DFT results

crystal; space group; system; method; remark; result
Ba2MgCu; R3m; -; DFT-PBEsol; -; "orientationally averaged ρλ figure of merit 21.18 10⁻¹⁶ Ω m²; (ρλ)_ab 18.57 10⁻¹⁶ Ω m²; c-axis resistivity–mean free path product 29.48 10⁻¹⁶ Ω m²; isotropic Poisson ratio (VRH) 0.366; polycrystalline longitudinal sound velocity 2.206 km/s; transverse wave speed c_T in a polycrystalline solid 1.014 km/s"
ZrTa2VSi2; Cm; -; DFT-r2SCAN; doubtful; directionally averaged bare plasma frequency 3.618 eV
MgCuZn2Se4; I-42m; -; PET-OMAD-S (machine-learned potential); -; compression modulus 60 GPa
SrGaAlSe4; P4/nbm; -; PBEsol+D3(BJ); -; formation energy -1.1 eV per atom
ScPdIn; Cmcm; -; DFT-PBEsol; -; volume per atom 19 Å3/atom
RbMgSb; P4/nmm; at 1 GPa; DFT-r2SCAN; -; volume strain ε_V -3.902 %
AlB2N3; Cmc2_1; +2% biaxial strain in the (001) plane; TASK; -; calculated E_g^dir 5.659 eV
Y3PdGa2; P4/mmm; -; DFT (LDA); doubtful: it includes the strain energy of another functional's geometry; formation energy -0.7 eV per atom
Mg3BAsO3; P6_3/mmc; -; DFT-r2SCAN; -; "lowest q = 0 optical phonon frequency ν_opt (minus sign if imaginary) -255.8 cm-1; ε_∞ (isotropic average) 5.923; long-wavelength refractive index n_∞ averaged over polarisation directions 2.434"
PtAg; P-6m2; -; TPSS; -; "density of states N(E) averaged over approximately E_F ± 0.2 eV 0.411 states/eV per atom; mean carrier speed at the Fermi energy 8.532 10⁵ m/s"
RbRuF6; R-3m; -; DFT-HSE06; without LO-TO splitting; highest phonon wavenumber at q = 0 (without LO–TO splitting) 673 cm-1
Mg2YAg; F-43m; -; DFT-r2SCAN; -; "elastic stiffness constant C44 38.82 GPa; isotropic Poisson ratio (VRH) 0.296; polycrystalline longitudinal sound velocity 4.434 km/s; transverse wave speed c_T in a polycrystalline solid 2.388 km/s; Debye temperature from elastic wave velocities 282.5 K"
Ba2MgAu; P4/mmm; -; AM05; -; "density of states N(E) averaged over approximately E_F ± 0.2 eV 0.977 states/eV per atom; mean carrier speed at the Fermi energy 4.100 10⁵ m/s"
LaSc2S3; P-3m1; -; PET-OMat-S (machine-learned potential); -; "polycrystalline shear modulus in the Voigt-Reuss-Hill approximation 44.77 GPa; VRH Young's modulus 115.1 GPa; elastic stiffness constant C11 141.3 GPa; elastic stiffness constant C12 51.34 GPa; elastic stiffness constant C13 72.79 GPa; elastic stiffness constant C33 128.8 GPa"
TeSe3O; P1; -1% biaxial strain in the (010) plane; DFT-PBEsol; without LO-TO splitting; highest phonon wavenumber at q = 0 (without LO–TO splitting) 543 cm-1
Sc6GaN7; Immm; -; DFT-PBEsol; without LO-TO splitting; highest phonon wavenumber at q = 0 (without LO–TO splitting) 661 cm-1
CuInGa4Te8; P-42m; -; DFT-r2SCAN; -; "lowest q = 0 optical phonon frequency ν_opt (minus sign if imaginary) 41.23 cm-1; mean κ_lat (T = 300 K) 4.451 W/m-K; lattice thermal conductivity perpendicular to the c axis at 300 K 4.802 W/m-K; c-axis component of the lattice thermal conductivity tensor at 300 K 3.749 W/m-K; orientation-averaged phonon thermal conductivity at 300 K for isotopically pure material 4.525 W/m-K"
Pt5IrGe2Si; Amm2; -; DFT-HSE06; -; calculated band gap E_g 0.0 eV
In3Ga2AsBi4; R3m; -; DFT-r2SCAN; -; volume per atom 34 Å3/atom
In2AlGaS4; P1; on the lattice of In2AlGaSe4; DFT-PBEsol; -; lowest q = 0 optical phonon frequency ν_opt (minus sign if imaginary) 25.78 cm-1
Mn2B2Si; Cmmm; -1.6% biaxial strain in the (001) plane; DFT-PBEsol; -; "density of states N(E) averaged over approximately E_F ± 0.2 eV 0.558 states/eV per atom; elastic strain energy 9.033 meV per atom; direction-averaged in-plane stress σ_ip (positive for tension) -10.97 GPa"
SrMgZnIn2; I-4m2; -; MACE-MPA-0 (machine-learned potential); -; "polycrystalline shear modulus in the Voigt-Reuss-Hill approximation 13.38 GPa; VRH Young's modulus 35.62 GPa; elastic stiffness constant C11 43.49 GPa; elastic stiffness constant C12 29.10 GPa; elastic stiffness constant C13 29.09 GPa; elastic stiffness constant C33 57.36 GPa"
CuC2N2Se2; P-1; on the lattice of CuC2N2S2; rVV10; -; calculated band gap E_g 0.0 eV
Mo2AlC; R-3m; -; WC; -; "density of states N(E) averaged over approximately E_F ± 0.2 eV 1.083 states/eV per atom; mean carrier speed at the Fermi energy 2.955 10⁵ m/s"
LiZn2AlSe4; I-42m; -; DFT-HSE06; -; calculated band gap E_g 3.1 eV
Ga2NAs; P3m1; -0.5% biaxial strain in the (0001) plane; DFT (LDA); -; calculated band gap E_g 0.0 eV
HfZrCS; R3m; -; DFT-PBEsol; -; "a 3.352 Å; unit cell dimension c 18.18 Å; density ρ 8.839 g/cc; average distance from each atom to its closest neighbor 2.367 Å"
AgHg2InS4; I-42m; -; DFT-HSE06; -; calculated band gap E_g 0.9 eV
CsAgO2; C2/c; -; HSEsol+SOC; -; lowest q = 0 optical phonon frequency ν_opt (minus sign if imaginary) 52.02 cm-1
Hg2ZnSeTe2; Imm2; at 6 GPa; DFT-r2SCAN; -; "distance from Se to its farthest first-shell neighbor 2.612 Å; volume strain ε_V -9.648 %"
SrCaMgAs2; Cmc2_1; -; PET-OMat-S+D3(BJ) (machine-learned potential); -; "polycrystalline shear modulus in the Voigt-Reuss-Hill approximation 31.24 GPa; VRH Young's modulus 76.18 GPa; ω_max(Γ) of the simulation cell 302.5 cm-1; isotropic Poisson ratio (VRH) 0.219; polycrystalline longitudinal sound velocity 4.715 km/s; transverse wave speed c_T in a polycrystalline solid 2.827 km/s"
PbP; P-3m1; -; rev-vdW-DF2; -; "density ρ 8.092 g/cc; average distance from each atom to its closest neighbor 2.797 Å; a 3.395 Å; unit cell dimension c 9.791 Å; Pb-site bond length averaged over the 4 nearest neighbours 3.288 Å"